Calculated properties

crystal, space group, method, result
Ba₃Mn₃N₅, P1̄, DFT-r2SCAN, shear modulus 35.2 GPa; Young's modulus 91.4 GPa; Poisson ratio 0.30; density 5.72 g/cm³; hydrostatic bulk modulus 72.8 GPa; universal anisotropy index 0.52
Ba₂Pd₃CuSn₄, P4̄m2, DFT-r2SCAN, states at the Fermi level 0.50 per eV per atom